Simulation summary

Calculations on InGa3Sb2As2 (#38) with DFT (PBEsol) (remark: doubtful: it includes the strain energy of another functional's geometry) yield an enthalpy of mixing ΔH_mix from the Amm2 end members InGa3Sb4 and InGa3As4 of 28.19 meV per atom.